Relaxed structures from a DFT study of the etch step (*O)2GeF2 + HF(g) + H2O(g) → (*O)GeF3 + *OH + H2O(g) (HF breaking the Ge-O back bond, with H2O as the proton's relay; once the site has reacted with 1 HF; Ge in place of the reacting Si atom) on α-cristobalite SiO2(101) with 4.9 single silanols per nm²

They can include metastable forms, forms that only their symmetry keeps from distorting, and reference structures, such as a clean host or a free molecule. Many lattices were held, and may come from another functional. Learned potentials proposed many of the starting structures, and made any amorphous part.

A slab (3 F, 1 Ge, 19 H, 64 O and 31 Si atoms), relaxed in r2SCAN+rVV10 with the first 40 atoms held:
118
Lattice="12.8567 0 0 -2.0524 12.6918 0 0 0 25" pbc="T T F"
H 7.08 2.814 6
H 3.353 5.987 6
H -0.375 9.16 6
H 8.755 12.333 6
H 1.73 0.184 6.474
H 10.859 3.357 6.474
H 7.132 6.53 6.474
H 3.405 9.703 6.474
O 5.86 1.102 7.332
O 2.133 4.275 7.332
O 11.262 7.448 7.332
O 7.535 10.621 7.332
Si 6.589 2.542 7.355
Si 2.862 5.715 7.355
Si -0.866 8.888 7.355
Si 8.264 12.061 7.355
Si 2.254 0.295 7.843
O 9.267 0.518 7.774
Si 11.383 3.467 7.843
O 5.539 3.691 7.774
Si 7.656 6.64 7.843
O 1.812 6.864 7.774
Si 3.929 9.813 7.843
O 10.941 10.037 7.774
O 0 2.816 7.898
O 9.129 5.989 7.898
O 5.402 9.162 7.898
O 1.675 12.335 7.898
Si 5.232 0.017 8.345
O 2.383 1.84 8.29
Si 1.505 3.19 8.345
O 11.512 5.013 8.29
Si 10.634 6.363 8.345
O 7.785 8.186 8.29
Si 6.907 9.536 8.345
O 4.058 11.358 8.29
O 7.806 2.577 8.414
O 4.078 5.75 8.414
O 0.351 8.923 8.414
O 9.481 12.096 8.414
Si 9.107 1.719 8.846
O 10.407 2.671 8.873
Si 5.375 4.892 8.858
O 6.678 5.849 8.866
Si 1.648 8.063 8.858
O 2.954 9.022 8.863
Si 10.78 11.237 8.851
O -0.771 12.19 8.862
O 1.541 3.939 9.763
O 10.626 7.026 9.817
O 6.958 10.156 9.829
O 5.285 0.598 9.863
O 8.906 1.073 10.33
O 10.553 10.676 10.341
O 5.195 4.31 10.36
O 1.451 7.503 10.357
H 5.678 12.055 10.715
O 0.281 2.199 11.179
Si 0.923 3.681 11.221
Si 4.642 0.45 11.348
O 9.162 5.455 11.303
Si 9.987 6.848 11.289
Si 6.323 9.997 11.296
O 5.39 8.693 11.399
O 5.421 11.414 11.405
O 1.834 11.721 11.434
O 3.636 1.694 11.613
O -0.171 4.807 11.585
O 9.007 8.086 11.636
Si 9.54 1.391 11.813
Si -1.731 10.892 11.845
O 11.037 0.825 11.929
Si 5.704 4.562 11.881
Si 1.943 7.696 11.893
O -0.284 10.198 11.961
O 9.583 2.979 12.051
O 7.164 3.925 12.127
O 3.421 7.07 12.077
O 5.813 6.146 12.191
O -1.526 12.46 12.184
Si 12.571 1.158 12.29
O 2.137 3.802 12.273
O 2.078 9.252 12.302
Si 8.718 4.312 12.363
O 11.183 6.837 12.373
Si 4.94 7.489 12.416
O 7.465 10.043 12.414
Si 1.204 10.61 12.447
O 5.779 0.574 12.502
Si 3.354 2.845 12.728
Si -0.389 5.932 12.742
O 0.911 6.89 12.841
Si 8.81 9.201 12.81
O 8.661 0.603 12.902
O 4.689 3.777 12.893
O 10.075 10.2 12.853
Ge 5.108 12.486 13.214
F 4.905 10.828 13.721
O -0.135 1.843 13.756
O 8.907 4.797 13.891
O 5.232 7.955 13.939
O 1.123 11.138 13.959
H 0.772 1.865 14.108
O 2.818 2.227 14.12
O -0.77 5.203 14.143
H 9.799 4.998 14.206
H 4.977 8.853 14.184
H -0.394 4.332 14.318
O 8.644 8.549 14.272
H 1.742 11.725 14.409
H 7.81 8.116 14.484
H 3.28 1.507 14.6
H 5.457 3.098 14.78
F 7.041 0.373 14.855
H 6.553 2.145 15.322
F 4.267 0.552 15.451
H 4.902 1.344 15.527
O 5.682 2.521 15.526

A slab (3 F, 1 Ge, 19 H, 64 O and 31 Si atoms), relaxed in r2SCAN+rVV10 with the first 40 atoms held:
118
Lattice="12.8567 0 0 -2.0524 12.6918 0 0 0 25" pbc="T T F"
H 7.08 2.814 6
H 3.353 5.987 6
H -0.375 9.16 6
H 8.755 12.333 6
H 1.73 0.184 6.474
H 10.859 3.357 6.474
H 7.132 6.53 6.474
H 3.405 9.703 6.474
O 5.86 1.102 7.332
O 2.133 4.275 7.332
O 11.262 7.448 7.332
O 7.535 10.621 7.332
Si 6.589 2.542 7.355
Si 2.862 5.715 7.355
Si -0.866 8.888 7.355
Si 8.264 12.061 7.355
Si 2.254 0.295 7.843
O 9.267 0.518 7.774
Si 11.383 3.467 7.843
O 5.539 3.691 7.774
Si 7.656 6.64 7.843
O 1.812 6.864 7.774
Si 3.929 9.813 7.843
O 10.941 10.037 7.774
O 0 2.816 7.898
O 9.129 5.989 7.898
O 5.402 9.162 7.898
O 1.675 12.335 7.898
Si 5.232 0.017 8.345
O 2.383 1.84 8.29
Si 1.505 3.19 8.345
O 11.512 5.013 8.29
Si 10.634 6.363 8.345
O 7.785 8.186 8.29
Si 6.907 9.536 8.345
O 4.058 11.358 8.29
O 7.806 2.577 8.414
O 4.078 5.75 8.414
O 0.351 8.923 8.414
O 9.481 12.096 8.414
Si 5.371 4.897 8.842
Si 9.102 1.711 8.853
O 10.403 2.67 8.866
O 6.684 5.841 8.87
Si 1.647 8.065 8.859
O 2.958 9.014 8.864
Si 10.779 11.24 8.856
O -0.771 12.19 8.862
O 5.364 0.632 9.831
O 1.569 3.849 9.813
O 10.658 6.975 9.836
O 6.941 10.188 9.817
O 8.888 1.063 10.328
O 5.112 4.359 10.345
O 1.425 7.518 10.363
O 10.563 10.713 10.366
H 5.593 12.044 10.877
O 0.097 2.217 11.218
Si 4.723 0.42 11.307
Si 0.925 3.605 11.267
Si 10.072 6.874 11.333
Si 6.378 9.991 11.308
O 1.908 11.681 11.258
O 5.472 8.663 11.385
O 3.646 1.63 11.521
O 9.152 5.554 11.471
O -0.07 4.822 11.613
O 9.155 8.153 11.629
O 5.471 11.37 11.571
Si 9.407 1.437 11.842
Si 5.664 4.581 11.839
O 9.623 3.049 11.917
Si 1.953 7.714 11.887
Si -1.728 10.955 11.87
O 7.131 3.923 11.971
O 3.44 7.097 12.007
O -0.254 10.33 11.985
O 10.874 0.788 12.053
O -1.611 12.525 12.242
Si 12.41 1.175 12.338
Si 8.667 4.278 12.303
O 5.787 6.133 12.278
O 2.063 9.264 12.311
O 2.109 3.582 12.378
O 11.275 6.834 12.402
Si 4.941 7.515 12.418
O 7.553 10.014 12.376
Si 1.274 10.676 12.366
O 5.805 0.569 12.47
Si 3.421 2.696 12.712
Si -0.306 5.92 12.782
Si 8.882 9.217 12.824
O 8.334 0.988 12.917
O 4.705 3.728 12.865
O 0.981 6.894 12.884
O 10.138 10.224 12.911
Ge 5.071 12.415 13.388
F 3.957 11.02 13.739
O -0.285 1.887 13.802
O 1.332 11.388 13.83
O 8.635 4.494 13.936
O 5.135 8.061 13.93
O 3.211 1.954 14.14
H 4.827 8.961 14.116
H 3.345 0.994 14.158
H 5.825 3.248 14.162
O -0.667 5.166 14.174
O 8.663 8.489 14.247
H 2.24 11.336 14.182
F 6.293 11.47 14.211
H 0.513 1.667 14.296
H -0.373 4.251 14.265
H 9.45 4.744 14.39
H 7.37 3.494 14.57
H 7.764 8.466 14.59
O 6.527 3.026 14.828
F 6.647 0.628 14.915
H 6.636 1.969 14.851

A slab (3 F, 1 Ge, 19 H, 64 O and 31 Si atoms), relaxed in r2SCAN+rVV10 with the first 40 atoms held:
118
Lattice="12.8567 0 0 -2.0524 12.6918 0 0 0 25" pbc="T T F"
H 7.08 2.814 6
H 3.353 5.987 6
H -0.375 9.16 6
H 8.755 12.333 6
H 1.73 0.184 6.474
H 10.859 3.357 6.474
H 7.132 6.53 6.474
H 3.405 9.703 6.474
O 5.86 1.102 7.332
O 2.133 4.275 7.332
O 11.262 7.448 7.332
O 7.535 10.621 7.332
Si 6.589 2.542 7.355
Si 2.862 5.715 7.355
Si -0.866 8.888 7.355
Si 8.264 12.061 7.355
Si 2.254 0.295 7.843
O 9.267 0.518 7.774
Si 11.383 3.467 7.843
O 5.539 3.691 7.774
Si 7.656 6.64 7.843
O 1.812 6.864 7.774
Si 3.929 9.813 7.843
O 10.941 10.037 7.774
O 0 2.816 7.898
O 9.129 5.989 7.898
O 5.402 9.162 7.898
O 1.675 12.335 7.898
Si 5.232 0.017 8.345
O 2.383 1.84 8.29
Si 1.505 3.19 8.345
O 11.512 5.013 8.29
Si 10.634 6.363 8.345
O 7.785 8.186 8.29
Si 6.907 9.536 8.345
O 4.058 11.358 8.29
O 7.806 2.577 8.414
O 4.078 5.75 8.414
O 0.351 8.923 8.414
O 9.481 12.096 8.414
Si 5.387 4.901 8.838
Si 9.096 1.711 8.852
O 10.405 2.66 8.868
O 6.678 5.864 8.86
Si 1.646 8.065 8.857
O 2.955 9.015 8.862
Si 10.778 11.24 8.858
O -0.773 12.192 8.862
O 5.32 0.623 9.844
O 1.548 3.802 9.839
O 10.654 6.99 9.828
O 6.938 10.2 9.809
O 8.816 1.072 10.322
O 5.268 4.341 10.346
O 1.423 7.501 10.352
O 10.552 10.716 10.366
H 5.678 12.146 10.849
Si 4.658 0.444 11.318
O -0.041 2.242 11.251
Si 0.84 3.596 11.271
O 9.026 5.543 11.313
Si 9.976 6.855 11.284
O 5.287 8.779 11.317
Si 6.304 10.024 11.272
O 1.764 11.748 11.27
O 3.636 1.707 11.54
O 5.478 11.455 11.512
O -0.111 4.857 11.568
O 9.083 8.15 11.582
Si 9.29 1.474 11.847
O 9.507 3.076 11.909
Si 5.664 4.702 11.868
Si 1.886 7.741 11.89
Si 11.036 10.971 11.895
O 10.734 0.766 12.054
O 5.782 6.285 12.147
O 3.366 7.13 12.099
O -0.346 10.372 12.087
Si 12.261 1.188 12.344
O 7.075 4.037 12.338
O 1.981 9.303 12.258
O -1.751 12.544 12.267
O 1.965 3.514 12.439
Si 8.678 4.379 12.38
O 11.135 6.767 12.403
Si 4.878 7.611 12.385
O 7.44 9.941 12.373
Si 1.199 10.711 12.387
O 5.718 0.521 12.509
Si 3.401 2.822 12.679
O 4.531 3.982 12.773
Si -0.388 5.93 12.752
Si 8.795 9.181 12.802
O 8.203 1.042 12.919
O 0.86 6.951 12.86
O 10.017 10.229 12.897
Ge 5.038 12.361 13.343
F 4.007 10.889 13.612
O 12.413 1.942 13.789
O 8.996 4.785 13.908
O 5.173 8.145 13.883
O 1.34 11.376 13.866
H 6.488 3.09 13.989
O -0.717 5.15 14.14
H 4.89 9.053 14.079
F 6.328 11.486 14.139
O 3.528 2.159 14.18
H -0.365 4.256 14.239
H 9.908 4.987 14.162
O 8.619 8.454 14.227
H 2.255 11.303 14.185
H 3.308 1.221 14.273
H 7.72 8.225 14.49
H 12.062 1.477 14.554
H 5.091 2.612 14.611
O 6.074 2.71 14.795
H 6.397 1.699 14.891
F 6.58 0.395 14.955

A slab (3 F, 1 Ge, 19 H, 64 O and 31 Si atoms), relaxed in r2SCAN+rVV10 with the first 40 atoms held:
118
Lattice="12.8567 0 0 -2.0524 12.6918 0 0 0 25" pbc="T T F"
H 7.08 2.814 6
H 3.353 5.987 6
H -0.375 9.16 6
H 8.755 12.333 6
H 1.73 0.184 6.474
H 10.859 3.357 6.474
H 7.132 6.53 6.474
H 3.405 9.703 6.474
O 5.86 1.102 7.332
O 2.133 4.275 7.332
O 11.262 7.448 7.332
O 7.535 10.621 7.332
Si 6.589 2.542 7.355
Si 2.862 5.715 7.355
Si -0.866 8.888 7.355
Si 8.264 12.061 7.355
Si 2.254 0.295 7.843
O 9.267 0.518 7.774
Si 11.383 3.467 7.843
O 5.539 3.691 7.774
Si 7.656 6.64 7.843
O 1.812 6.864 7.774
Si 3.929 9.813 7.843
O 10.941 10.037 7.774
O 0 2.816 7.898
O 9.129 5.989 7.898
O 5.402 9.162 7.898
O 1.675 12.335 7.898
Si 5.232 0.017 8.345
O 2.383 1.84 8.29
Si 1.505 3.19 8.345
O 11.512 5.013 8.29
Si 10.634 6.363 8.345
O 7.785 8.186 8.29
Si 6.907 9.536 8.345
O 4.058 11.358 8.29
O 7.806 2.577 8.414
O 4.078 5.75 8.414
O 0.351 8.923 8.414
O 9.481 12.096 8.414
Si 5.377 4.899 8.84
Si 9.094 1.707 8.869
O 10.406 2.657 8.874
O 6.681 5.851 8.864
Si 1.65 8.063 8.858
O 2.952 9.024 8.863
Si 10.776 11.238 8.852
O -0.771 12.189 8.866
O 1.555 3.822 9.826
O 10.676 7.015 9.819
O 6.946 10.225 9.788
O 5.326 0.629 9.853
O 5.158 4.346 10.333
O 10.54 10.688 10.348
O 8.822 1.078 10.358
O 1.48 7.483 10.355
H 5.696 12.073 10.921
Si 4.725 0.497 11.349
O 0.141 2.152 11.261
Si 0.899 3.579 11.275
O 9.332 5.32 11.264
Si 10.073 6.753 11.294
Si 6.436 9.986 11.283
O 5.487 8.704 11.394
O 1.97 11.754 11.445
O 5.477 11.343 11.536
O 3.709 1.722 11.637
O -0.126 4.774 11.603
O 9.041 7.928 11.672
Si 5.726 4.638 11.819
O -0.2 10.323 11.849
Si -1.707 10.866 11.839
O 10.887 0.678 11.917
Si 9.399 1.313 11.89
Si 1.993 7.687 11.884
O 7.177 3.963 11.955
O 3.49 7.108 12.069
O 9.544 2.891 12.176
O 5.891 6.203 12.166
O 7.693 10.022 12.249
Si 12.392 1.087 12.313
Si 8.716 4.27 12.34
O 2.073 9.241 12.284
O -1.648 12.422 12.29
O 2.052 3.604 12.409
O 11.264 6.801 12.385
Si 5.007 7.531 12.421
Si 1.279 10.638 12.41
O 5.94 0.662 12.477
Si 3.44 2.869 12.76
O 4.648 3.944 12.815
Si -0.309 5.899 12.762
O 0.996 6.85 12.843
Si 8.908 9.1 12.792
O 10.242 10.007 12.857
O 8.492 0.595 12.993
H 6.058 1.527 13.087
Ge 5.169 12.098 13.412
F 3.798 10.965 13.456
O 12.504 1.825 13.769
O 8.802 4.864 13.841
O 5.294 8.018 13.937
O 1.141 11.201 13.927
H 5.215 8.963 14.14
F 6.158 10.825 14.107
O 6.422 2.442 14.176
H 9.668 5.095 14.196
O -0.65 5.18 14.178
O 3.425 2.228 14.251
H -0.305 4.29 14.311
O 8.634 8.528 14.27
H 2.893 1.441 14.408
H 7.765 8.153 14.45
H 1.988 11.234 14.389
H 12.17 1.343 14.532
H 5.642 2.916 14.491
H 6.632 1.767 14.849
F 6.803 0.093 14.985

A slab (3 F, 1 Ge, 19 H, 64 O and 31 Si atoms), relaxed in r2SCAN+rVV10 with the first 40 atoms held:
118
Lattice="12.8567 0 0 -2.0524 12.6918 0 0 0 25" pbc="T T F"
H 7.08 2.814 6
H 3.353 5.987 6
H -0.375 9.16 6
H 8.755 12.333 6
H 1.73 0.184 6.474
H 10.859 3.357 6.474
H 7.132 6.53 6.474
H 3.405 9.703 6.474
O 5.86 1.102 7.332
O 2.133 4.275 7.332
O 11.262 7.448 7.332
O 7.535 10.621 7.332
Si 6.589 2.542 7.355
Si 2.862 5.715 7.355
Si -0.866 8.888 7.355
Si 8.264 12.061 7.355
Si 2.254 0.295 7.843
O 9.267 0.518 7.774
Si 11.383 3.467 7.843
O 5.539 3.691 7.774
Si 7.656 6.64 7.843
O 1.812 6.864 7.774
Si 3.929 9.813 7.843
O 10.941 10.037 7.774
O 0 2.816 7.898
O 9.129 5.989 7.898
O 5.402 9.162 7.898
O 1.675 12.335 7.898
Si 5.232 0.017 8.345
O 2.383 1.84 8.29
Si 1.505 3.19 8.345
O 11.512 5.013 8.29
Si 10.634 6.363 8.345
O 7.785 8.186 8.29
Si 6.907 9.536 8.345
O 4.058 11.358 8.29
O 7.806 2.577 8.414
O 4.078 5.75 8.414
O 0.351 8.923 8.414
O 9.481 12.096 8.414
Si 5.381 4.902 8.835
Si 9.099 1.708 8.867
O 10.404 2.663 8.872
O 6.681 5.855 8.861
Si 1.647 8.063 8.854
O 2.952 9.022 8.863
Si 10.778 11.237 8.853
O -0.77 12.189 8.864
O 1.552 3.836 9.818
O 10.666 6.993 9.828
O 6.94 10.232 9.787
O 5.29 0.618 9.866
O 5.202 4.335 10.327
O 1.449 7.472 10.34
O 10.552 10.68 10.347
O 8.859 1.076 10.363
H 5.762 12.141 10.942
O 0.063 2.176 11.187
Si 0.848 3.588 11.245
O 9.192 5.426 11.321
Si 10.044 6.801 11.304
Si 6.397 10.011 11.273
Si 4.669 0.509 11.36
O 5.408 8.754 11.356
O 1.915 11.768 11.481
O -0.166 4.799 11.56
O 9.074 8.032 11.643
O 5.515 11.413 11.55
O 3.716 1.772 11.67
Si 5.683 4.677 11.83
Si -1.716 10.895 11.845
Si 9.404 1.384 11.898
Si 1.964 7.679 11.864
O -0.229 10.298 11.911
O 10.879 0.747 12.034
O 3.459 7.086 12.028
O 9.538 2.978 12.084
O 7.107 3.963 12.117
O 5.886 6.254 12.116
O 2.078 9.238 12.243
O -1.62 12.466 12.22
Si 12.418 1.125 12.321
O 7.616 10.01 12.28
O 1.972 3.591 12.402
Si 8.673 4.31 12.368
O 11.224 6.794 12.404
Si 4.962 7.557 12.374
Si 1.262 10.617 12.437
O 5.88 0.638 12.509
Si -0.337 5.894 12.749
Si 3.384 2.925 12.787
O 4.552 4.048 12.79
O 0.962 6.857 12.831
Si 8.884 9.155 12.8
O 10.181 10.111 12.874
O 8.41 0.769 12.989
H 5.919 1.474 13.072
F 3.958 10.9 13.484
Ge 5.231 12.149 13.45
O -0.256 1.822 13.783
O 8.779 4.782 13.914
O 5.223 8.052 13.894
O 1.177 11.111 13.971
H 4.937 8.949 14.117
O -0.663 5.151 14.154
F 6.347 11.047 14.199
H 0.515 1.554 14.297
O 3.211 2.296 14.265
H 6.57 3.25 14.35
H -0.329 4.254 14.278
H 9.641 5.027 14.271
O 8.626 8.524 14.257
O 6.024 2.459 14.434
H 2.026 11.228 14.413
H 7.715 8.327 14.5
H 4.036 2.29 14.771
H 6.53 1.799 14.947
F 6.75 0.146 14.987

A slab (3 F, 1 Ge, 19 H, 64 O and 31 Si atoms), relaxed in r2SCAN+rVV10 with the first 40 atoms held:
118
Lattice="12.8567 0 0 -2.0524 12.6918 0 0 0 25" pbc="T T F"
H 7.08 2.814 6
H 3.353 5.987 6
H -0.375 9.16 6
H 8.755 12.333 6
H 1.73 0.184 6.474
H 10.859 3.357 6.474
H 7.132 6.53 6.474
H 3.405 9.703 6.474
O 5.86 1.102 7.332
O 2.133 4.275 7.332
O 11.262 7.448 7.332
O 7.535 10.621 7.332
Si 6.589 2.542 7.355
Si 2.862 5.715 7.355
Si -0.866 8.888 7.355
Si 8.264 12.061 7.355
Si 2.254 0.295 7.843
O 9.267 0.518 7.774
Si 11.383 3.467 7.843
O 5.539 3.691 7.774
Si 7.656 6.64 7.843
O 1.812 6.864 7.774
Si 3.929 9.813 7.843
O 10.941 10.037 7.774
O 0 2.816 7.898
O 9.129 5.989 7.898
O 5.402 9.162 7.898
O 1.675 12.335 7.898
Si 5.232 0.017 8.345
O 2.383 1.84 8.29
Si 1.505 3.19 8.345
O 11.512 5.013 8.29
Si 10.634 6.363 8.345
O 7.785 8.186 8.29
Si 6.907 9.536 8.345
O 4.058 11.358 8.29
O 7.806 2.577 8.414
O 4.078 5.75 8.414
O 0.351 8.923 8.414
O 9.481 12.096 8.414
Si 9.106 1.718 8.845
Si 5.378 4.895 8.848
Si 1.65 8.065 8.849
Si 10.78 11.237 8.849
O 10.408 2.676 8.87
O 6.686 5.841 8.867
O 2.955 9.016 8.865
O -0.776 12.195 8.864
O 5.242 0.629 9.846
O 1.556 3.87 9.806
O 10.627 6.998 9.83
O 6.935 10.19 9.818
O 8.933 1.119 10.343
O 5.19 4.315 10.35
O 1.446 7.466 10.333
O 10.579 10.651 10.337
O 0.22 2.143 11.212
O 5.717 8.318 11.195
O 1.741 11.622 11.217
Si 4.572 0.347 11.291
Si 0.924 3.598 11.257
Si 10.025 6.799 11.314
Si 6.275 9.843 11.251
O 9.248 5.374 11.36
O -0.137 4.753 11.624
O 4.989 10.727 11.618
O 3.556 1.562 11.651
O 9.013 8.006 11.67
Si 9.553 1.341 11.813
Si 2.007 7.642 11.843
Si 5.731 4.455 11.865
Si -1.729 10.83 11.851
H 4.941 11.661 11.871
O 11.022 0.722 11.998
O 7.201 3.809 12.044
O 3.497 7.031 11.965
O -0.292 10.123 12.025
O 9.617 2.899 12.204
O -1.512 12.395 12.206
Si 12.566 1.076 12.32
Si 5.034 7.381 12.327
O 2.118 9.199 12.251
Si 1.234 10.55 12.331
O 5.729 0.236 12.427
O 2.104 3.641 12.366
Si 8.725 4.241 12.389
O 5.83 5.978 12.365
O 11.248 6.818 12.372
O 7.45 10.02 12.366
O 8.573 0.493 12.826
Si 3.371 2.728 12.761
O 4.731 3.617 12.835
Si -0.327 5.911 12.752
O 1.002 6.833 12.822
Si 8.777 9.164 12.792
O 10.06 10.141 12.842
H 5.864 0.898 13.138
O -0.14 1.737 13.8
O 5.242 8.044 13.799
O 1.319 11.2 13.818
O 8.778 4.746 13.926
H 5.005 8.97 13.918
H 2.201 11.432 14.123
H 0.714 1.612 14.238
O 3.023 2.13 14.231
O -0.698 5.228 14.18
H 5.952 2.736 14.344
H 9.63 5.031 14.278
O 8.568 8.542 14.268
Ge 6.761 12.353 14.304
H -0.288 4.382 14.388
H 7.714 8.131 14.442
F 5.639 11.083 14.5
O 5.922 1.813 14.633
H 3.758 1.751 14.728
F 8.33 11.821 14.65
H 6.706 1.67 15.184
F 8.38 0.742 15.573

A slab (3 F, 1 Ge, 19 H, 64 O and 31 Si atoms), relaxed in r2SCAN+rVV10 with the first 40 atoms held:
118
Lattice="12.8567 0 0 -2.0524 12.6918 0 0 0 25" pbc="T T F"
H 7.08 2.814 6
H 3.353 5.987 6
H -0.375 9.16 6
H 8.755 12.333 6
H 1.73 0.184 6.474
H 10.859 3.357 6.474
H 7.132 6.53 6.474
H 3.405 9.703 6.474
O 5.86 1.102 7.332
O 2.133 4.275 7.332
O 11.262 7.448 7.332
O 7.535 10.621 7.332
Si 6.589 2.542 7.355
Si 2.862 5.715 7.355
Si -0.866 8.888 7.355
Si 8.264 12.061 7.355
Si 2.254 0.295 7.843
O 9.267 0.518 7.774
Si 11.383 3.467 7.843
O 5.539 3.691 7.774
Si 7.656 6.64 7.843
O 1.812 6.864 7.774
Si 3.929 9.813 7.843
O 10.941 10.037 7.774
O 0 2.816 7.898
O 9.129 5.989 7.898
O 5.402 9.162 7.898
O 1.675 12.335 7.898
Si 5.232 0.017 8.345
O 2.383 1.84 8.29
Si 1.505 3.19 8.345
O 11.512 5.013 8.29
Si 10.634 6.363 8.345
O 7.785 8.186 8.29
Si 6.907 9.536 8.345
O 4.058 11.358 8.29
O 7.806 2.577 8.414
O 4.078 5.75 8.414
O 0.351 8.923 8.414
O 9.481 12.096 8.414
Si 9.102 1.719 8.849
Si 5.379 4.891 8.836
O 10.408 2.666 8.87
O 6.676 5.852 8.861
Si 1.652 8.064 8.86
O 2.954 9.026 8.864
Si 10.78 11.238 8.853
O -0.771 12.191 8.864
O 5.271 0.637 9.842
O 1.573 3.873 9.802
O 10.636 7.035 9.813
O 6.916 10.149 9.834
O 8.87 1.103 10.342
O 5.205 4.232 10.293
O 1.496 7.498 10.366
O 10.566 10.688 10.353
H 5.601 12.085 10.74
O 0.157 2.237 11.229
Si 4.614 0.496 11.316
Si 0.917 3.663 11.255
O 9.188 5.474 11.313
Si 10.008 6.868 11.292
Si 6.318 10.068 11.329
O 1.815 11.758 11.372
O 5.394 8.773 11.547
O 5.401 11.451 11.451
O 3.579 1.714 11.601
O -0.108 4.868 11.561
O 9.032 8.106 11.641
Si 9.513 1.415 11.818
Si 5.747 4.568 11.778
O 10.975 0.756 11.909
O 5.882 6.168 11.932
Si 1.996 7.699 11.901
Si -1.727 10.91 11.859
O 9.65 3.006 12.044
O 7.192 3.9 12.038
O -0.265 10.244 11.984
O 3.471 7.088 12.131
O -1.56 12.479 12.219
Si 12.49 1.149 12.31
Si 8.731 4.309 12.339
O 2.096 9.268 12.285
O 5.755 0.675 12.441
O 2.069 3.69 12.389
O 11.217 6.861 12.363
Si 5.023 7.452 12.418
O 7.523 10.13 12.381
Si 1.248 10.636 12.392
Si 3.425 2.88 12.725
Si -0.349 5.963 12.739
O 4.676 3.898 12.787
Si 8.812 9.23 12.802
O 0.954 6.916 12.861
O 10.117 10.18 12.88
O 8.607 0.734 12.959
Ge 7.08 0.015 13.322
O -0.173 1.726 13.815
O 8.983 4.765 13.872
F 4.971 11.105 13.927
O 1.375 11.302 13.868
H -0.398 2.645 14.006
O 5.404 7.735 13.969
O -0.634 5.169 14.13
O 3.376 2.289 14.244
O 8.554 8.565 14.249
H 8.193 5.067 14.359
H 11.303 5.199 14.429
H 2.678 1.67 14.482
H 5.627 6.924 14.461
H 7.628 8.404 14.468
H 1.423 10.724 14.634
F 6.489 5.289 14.842
F 6.797 0.81 14.855
H 4.798 2.943 15.237
H 6.113 4.366 15.169
H 6.236 2.429 15.393
O 5.665 3.187 15.615

A slab (3 F, 1 Ge, 19 H, 64 O and 31 Si atoms), relaxed in r2SCAN+rVV10 with the first 40 atoms held:
118
Lattice="12.8567 0 0 -2.0524 12.6918 0 0 0 25" pbc="T T F"
H 7.08 2.814 6
H 3.353 5.987 6
H -0.375 9.16 6
H 8.755 12.333 6
H 1.73 0.184 6.474
H 10.859 3.357 6.474
H 7.132 6.53 6.474
H 3.405 9.703 6.474
O 5.86 1.102 7.332
O 2.133 4.275 7.332
O 11.262 7.448 7.332
O 7.535 10.621 7.332
Si 6.589 2.542 7.355
Si 2.862 5.715 7.355
Si -0.866 8.888 7.355
Si 8.264 12.061 7.355
Si 2.254 0.295 7.843
O 9.267 0.518 7.774
Si 11.383 3.467 7.843
O 5.539 3.691 7.774
Si 7.656 6.64 7.843
O 1.812 6.864 7.774
Si 3.929 9.813 7.843
O 10.941 10.037 7.774
O 0 2.816 7.898
O 9.129 5.989 7.898
O 5.402 9.162 7.898
O 1.675 12.335 7.898
Si 5.232 0.017 8.345
O 2.383 1.84 8.29
Si 1.505 3.19 8.345
O 11.512 5.013 8.29
Si 10.634 6.363 8.345
O 7.785 8.186 8.29
Si 6.907 9.536 8.345
O 4.058 11.358 8.29
O 7.806 2.577 8.414
O 4.078 5.75 8.414
O 0.351 8.923 8.414
O 9.481 12.096 8.414
Si 9.101 1.716 8.849
Si 5.379 4.894 8.848
O 10.407 2.664 8.872
O 6.678 5.855 8.862
Si 1.649 8.063 8.859
O 2.953 9.023 8.864
Si 10.779 11.238 8.851
O -0.771 12.19 8.865
O 1.565 3.864 9.806
O 10.634 7.04 9.809
O 6.959 10.17 9.823
O 5.272 0.614 9.853
O 8.858 1.074 10.331
O 5.209 4.307 10.336
O 10.556 10.68 10.346
O 1.463 7.499 10.361
H 5.623 12.052 10.72
O 0.159 2.205 11.228
Si 4.606 0.448 11.323
Si 0.914 3.635 11.259
O 9.238 5.411 11.281
Si 10.01 6.831 11.284
Si 6.317 10.007 11.287
O 5.376 8.708 11.374
O 5.407 11.409 11.42
O 1.783 11.718 11.353
O 3.595 1.68 11.613
O -0.119 4.831 11.575
O 8.999 8.042 11.642
Si 9.493 1.359 11.817
Si 5.742 4.582 11.846
O 10.965 0.719 11.895
Si 1.963 7.68 11.895
Si -1.759 10.884 11.859
O -0.303 10.204 11.998
O 9.614 2.943 12.064
O 7.197 3.918 12.056
O 5.865 6.171 12.122
O 3.445 7.073 12.087
O -1.578 12.448 12.236
Si 12.476 1.123 12.308
Si 8.748 4.287 12.342
O 2.067 9.245 12.302
O 2.074 3.659 12.384
O 11.219 6.85 12.353
Si 4.976 7.49 12.393
O 7.461 10.022 12.404
Si 1.21 10.613 12.389
O 5.742 0.556 12.465
Si 3.422 2.843 12.741
Si -0.365 5.934 12.745
O 4.683 3.843 12.816
Si 8.79 9.161 12.807
O 8.592 0.632 12.939
O 0.943 6.882 12.863
O 10.062 10.156 12.858
Ge 5.04 12.514 13.25
O -0.201 1.706 13.811
O 9.045 4.801 13.843
F 4.952 10.86 13.783
O 5.292 7.961 13.911
O 1.346 11.303 13.852
H 12.42 2.622 14.002
O -0.674 5.152 14.136
H 5.059 8.867 14.147
O 3.326 2.228 14.246
O 8.609 8.516 14.271
H 8.254 4.843 14.429
H 11.25 5.165 14.398
H 2.576 1.665 14.464
H 7.772 8.077 14.465
H 1.222 10.765 14.637
F 6.84 0.443 14.864
F 6.72 4.847 15.003
H 4.799 2.644 15.295
H 6.282 3.979 15.29
H 6.18 1.985 15.466
O 5.674 2.781 15.703
